Computed values

Q: What does HSE give for a (110)-oriented NiPt<sub>2</sub>CoFe<sub>6</sub> surface (P4mm) (5.8 Å film)?
A: The density of states within about 0.2 eV of the Fermi energy is 0.288 states/eV per atom and the highest spin magnetic moment among all atomic sites is 3.568 μ_B.

Q: What does vdW-DF-cx give for Ir<sub>4</sub>Mo<sub>11</sub>La (P1) (far pair) (remark: doubtful: the cells may differ in a second way, such as a distortion that only some of them made, so their differences needn't come from the stated change)?
A: The density of states within about 0.4 eV of the Fermi energy is 1.015 states/eV per atom.